* the gas-phase reaction Rh(allyl)(cod) + NH3 → Rh(NH2)(cod) + propene, cod: 1,5-cyclooctadiene: transition-state theory on r2SCAN-D4//PBE0-D3(BJ) (remark: not checked against measurements; the saddle lies below the separated products; the barrier from the reactants' complex may be much higher) common logarithm of the pseudo-unimolecular rate constant in s⁻¹ at 200 °C with the co-reactant at 100 Pa -4.0, common logarithm of the pseudo-unimolecular rate constant in s⁻¹ at 300 °C with the co-reactant at 100 Pa -2.9, common logarithm of the pseudo-unimolecular rate constant in s⁻¹ at 400 °C with the co-reactant at 100 Pa -2.2
* Si27C18O45H54 model of organosilicate glass (SiCOH) with a methyl-to-silicon ratio of 2:3, reaction Si-CH3 + H2 → Si-H + CH4 of one molecule with one Si-CH3 bond, attack on Si bonded to 3 O and 1 C, cleaving one typical 1.83 Å bond to C that carries 3 H and 1 Si, at 109°, 111° and 112° to that bond: transition-state theory on r2SCAN+rVV10 (remark: not checked against measurements; the glass is a bond-switching model; other bonds change too; no tunnelling or back reaction) common logarithm of the preexponential factor A in s⁻¹ (T = 25 °C, zero-point contribution included) 9.9, log10 of the rate constant in s⁻¹ from the pre-reaction complex at 400 °C -12.6, log10 per-bond rate (s⁻¹, equilibrated with 1 bar of gas, 400 °C) -16.2, common logarithm of the preexponential factor A in s⁻¹ (T = 400 °C, zero-point contribution included) 10.0, log10 of the rate constant in s⁻¹ from the pre-reaction complex at 900 °C -3.1, log10 per-bond rate (s⁻¹, equilibrated with 1 bar of gas, 900 °C) -6.5